Computed values

At the DFT-r2SCAN level, Fe2Rh3Pt4 [C2/m] shows a mean Bader atomic volume of iron of 9.7 Å^3, a mean Bader atomic volume of rhodium of 14.2 Å^3 and a mean Bader atomic volume of platinum of 16.5 Å^3. According to DFT-r2SCAN, AlZn5Ba4 [I4mm, No. 107] has a mean Bader atomic volume of barium of 36.8 Å^3, a mean Bader atomic volume of zinc of 31.4 Å^3 and a mean Bader atomic volume of aluminum of 19.7 Å^3. According to r2SCAN+rVV10, In2BiS4 [P4/nnc, No. 126] has a mean Bader atomic volume of bismuth of 28.8 Å^3, a mean Bader atomic volume of indium of 17.6 Å^3 and a mean Bader atomic volume of sulfur of 30.3 Å^3. According to r2SCAN+rVV10, UIClF [R3m, No. 160] has a mean Bader atomic volume of uranium of 20.4 Å^3, a mean Bader atomic volume of iodine of 44.2 Å^3, a mean Bader atomic volume of chlorine of 31.0 Å^3 and a mean Bader atomic volume of fluorine of 11.7 Å^3. At the DFT-r2SCAN level, Ni3TaTi [C2/m, No. 12] shows a mean Bader atomic volume of titanium of 9.4 Å^3, a mean Bader atomic volume of tantalum of 14.1 Å^3 and a mean Bader atomic volume of nickel of 14.0 Å^3. According to DFT-r2SCAN, GaCo3Sc4 [P4/mmm, No. 123] has a mean Bader atomic volume of scandium of 11.2 Å^3, a mean Bader atomic volume of cobalt of 21.3 Å^3 and a mean Bader atomic volume of gallium of 24.3 Å^3. According to r2SCAN+rVV10, C5H3AgO3 [P21/c, No. 14] has a mean Bader atomic volume of silver of 19.2 Å^3, a mean Bader atomic volume of hydrogen of 5.8 Å^3, a mean Bader atomic volume of carbon of 9.2 Å^3 and a mean Bader atomic volume of oxygen of 13.5 Å^3. At the DFT-r2SCAN level, Co2NdB2 [P21/c, No. 14] shows a mean Bader atomic volume of neodymium of 17.8 Å^3, a mean Bader atomic volume of cobalt of 12.3 Å^3 and a mean Bader atomic volume of boron of 10.0 Å^3. At the DFT-r2SCAN level, ReRaN3 [C2/c, No. 15] shows a mean Bader atomic volume of radium of 29.1 Å^3, a mean Bader atomic volume of rhenium of 13.9 Å^3 and a mean Bader atomic volume of nitrogen of 18.7 Å^3. According to r2SCAN+U+rVV10, CrCs2Br2Cl4 [Fmmm, No. 69] has a mean Bader atomic volume of cesium of 34.7 Å^3, a mean Bader atomic volume of chromium of 9.2 Å^3, a mean Bader atomic volume of bromine of 34.2 Å^3 and a mean Bader atomic volume of chlorine of 29.4 Å^3. According to DFT-r2SCAN, eta-Al2NiTi3N has a mean Bader atomic volume of titanium of 10.7 Å^3, a mean Bader atomic volume of nickel of 24.4 Å^3, a mean Bader atomic volume of aluminum of 11.3 Å^3 and a mean Bader atomic volume of nitrogen of 11.7 Å^3. According to DFT-r2SCAN, ZnNiAc [P-6m2, No. 187] has a mean Bader atomic volume of actinium of 26.6 Å^3, a mean Bader atomic volume of nickel of 21.1 Å^3 and a mean Bader atomic volume of zinc of 20.2 Å^3.